| Compound | Space group | Method | Density [g cm⁻³] | Formation energy ΔE_cp relative to the most competing phases [meV atom⁻¹] | Cohesive energy (E_coh) [eV atom⁻¹] | Total DOS at the Fermi energy [per eV per atom] |
|---|---|---|---|---|---|---|
| Pd2AgHg | P4/mmm, no. 123 | r²SCAN | 12.91 | 7 | 3.06 | 0.23 |